Simulation summary

r2SCAN-D4//ωB97X-D3(BJ) run on dissociative attachment of a free electron to an isolated OF molecule producing O and F⁻ (remark: not checked against measurements) finished: thermochemical threshold energy at 0 K = -0.84 eV
B2GP-PLYP-D3(BJ)//ωB97X-D3(BJ) run on production of OH⁻ plus AlCl(OH) by dissociative attachment of a free electron to vapor-phase AlCl(OH)2 (remark: not checked against measurements) finished: thermochemical threshold energy at 0 K = 3.70 eV
B2GP-PLYP-D3(BJ)//ωB97X-D3(BJ) run on Br⁻ formation from gaseous ReOBr by electron-induced ion-pair dissociation, leaving ReO⁺ (remark: not checked against measurements; a ground state's spin is unsure) finished: thermochemical threshold energy at 0 K = 9.76 eV
r2SCAN-D4//ωB97X-D3(BJ) run on gas-phase dissociative ionization e⁻ + YMeCl2 → YCl2 + CH3⁺ + 2 e⁻ (remark: not checked against measurements) finished: thermochemical threshold energy at 0 K = 12.87 eV
ωB97M-V//ωB97X-D3(BJ) run on the gas-phase dissociative electron attachment e⁻ + CuCl2 → CuCl + Cl⁻ (remark: not checked against measurements; the double hybrid and the other functionals disagree) finished: thermochemical threshold energy at 0 K = -1.05 eV
PBE0-D3(BJ)//ωB97X-D3(BJ) run on the gas-phase dissociative ionization e⁻ + InMe(SiMe3) → InMe + SiMe3⁺ + 2 e⁻ (remark: not checked against measurements) finished: thermochemical threshold energy at 0 K = 7.35 eV
B2GP-PLYP-D3(BJ)//ωB97X-D3(BJ) run on dissociative electron attachment to gas-phase SnCl3(OCH2CF3) producing SnCl3⁻ and OCH2CF3 (remark: not checked against measurements) finished: thermochemical threshold energy at 0 K = -0.94 eV
PBE0-D3(BJ)//ωB97X-D3(BJ) run on the gas-phase dissociative electron attachment e⁻ + IrF3(NH2) → IrF2(NH2)⁻ + F (remark: not checked against measurements) finished: thermochemical threshold energy at 0 K = 1.72 eV
ωB97M-V//ωB97X-D3(BJ) run on the gas-phase dissociative electron attachment e⁻ + ZrCl2(OiPr) → ZrCl2 + OiPr⁻ (remark: not checked against measurements) finished: thermochemical threshold energy at 0 K = 3.61 eV
CCSD(T)//ωB97X-D3(BJ) run on gas-phase dissociative ionization e⁻ + PbMe → Pb + CH3⁺ + 2 e⁻ (remark: not checked against measurements; an atom's spin-orbit lowering may be too small) finished: thermochemical threshold energy at 0 K = 11.39 eV
r2SCAN-D4//ωB97X-D3(BJ) run on gas-phase dissociative electron attachment e⁻ + V(NEtMe) → V + NEtMe⁻ (remark: not checked against measurements; a ground state's spin is unsure) finished: thermochemical threshold energy at 0 K = 2.97 eV
r2SCAN-D4//ωB97X-D3(BJ) run on the gas-phase ion-pair formation e⁻ + RhCp(py) → Rh(py)⁺ (rearranged) + Cp⁻ + e⁻, py: pyridine (remark: not checked against measurements) finished: thermochemical threshold energy at 0 K = 8.42 eV
ωB97M-V//ωB97X-D3(BJ) run on gas-phase DEA reaction ZrFCl2 + e⁻ → ZrFCl + Cl⁻ (remark: not checked against measurements) finished: thermochemical threshold energy at 0 K = 1.77 eV
r2SCAN-D4//ωB97X-D3(BJ) run on the gas-phase dissociative electron attachment e⁻ + RhCl2Br → RhCl2 + Br⁻ (remark: not checked against measurements; a ground state's spin is unsure) finished: thermochemical threshold energy at 0 K = -1.43 eV
r2SCAN-D4//ωB97X-D3(BJ) run on Br⁻ formation from gaseous CClBr3 by electron-induced ion-pair dissociation, leaving CClBr2⁺ (remark: not checked against measurements) finished: thermochemical threshold energy at 0 K = 6.63 eV
B2GP-PLYP-D3(BJ)//ωB97X-D3(BJ) run on gas-phase dissociative electron attachment e⁻ + Co(MeCp) → Co + MeCp⁻ (remark: not checked against measurements) finished: thermochemical threshold energy at 0 K = 1.19 eV
B2GP-PLYP-D3(BJ)//ωB97X-D3(BJ) run on the gas-phase ion-pair formation e⁻ + Mg(NH2)(OiPr) → Mg(NH2)⁻ + OiPr⁺ (rearranged) + e⁻ (remark: not checked against measurements) finished: thermochemical threshold energy at 0 K = 8.82 eV
ωB97M-V//ωB97X-D3(BJ) run on the gas-phase dissociative electron attachment e⁻ + AlH2(iBu) → AlH2⁻ + iBu (remark: not checked against measurements) finished: thermochemical threshold energy at 0 K = 2.29 eV
CCSD(T)//ωB97X-D3(BJ) run on the gas-phase dissociative electron attachment e⁻ + SeH(iPr) → SeH⁻ + iPr (remark: not checked against measurements) finished: thermochemical threshold energy at 0 K = 0.46 eV
r2SCAN-D4//ωB97X-D3(BJ) run on gas-phase ion-pair formation e⁻ + BuPO3H2 → CH3CH2CH2CH2PO2OH⁺ (rearranged) + H⁻ + e⁻, parent molecule: butylphosphonic acid (remark: not checked against measurements) finished: thermochemical threshold energy at 0 K = 11.42 eV
B2GP-PLYP-D3(BJ)//ωB97X-D3(BJ) run on the gas-phase dissociative ionization e⁻ + Al(CH2tBu)Cl2 → Al(CH2tBu)Cl⁺ + Cl + 2 e⁻ (remark: not checked against measurements) finished: thermochemical threshold energy at 0 K = 11.43 eV
CCSD(T)//ωB97X-D3(BJ) run on dissociative attachment process e + HCN → H + CN⁻ in the gas phase, parent molecule: hydrogen cyanide (remark: not checked against measurements) finished: thermochemical threshold energy at 0 K = 1.53 eV
r2SCAN-D4//ωB97X-D3(BJ) run on the gas-phase ion-pair formation e⁻ + MgFCl → MgCl⁺ + F⁻ + e⁻ (remark: not checked against measurements) finished: thermochemical threshold energy at 0 K = 10.36 eV
B2GP-PLYP-D3(BJ)//ωB97X-D3(BJ) run on gas-phase ion-pair formation e⁻ + SbEtCl2 → SbCl2⁻ + C2H5⁺ + e⁻ (remark: not checked against measurements; a ground state's spin is unsure) finished: thermochemical threshold energy at 0 K = 8.64 eV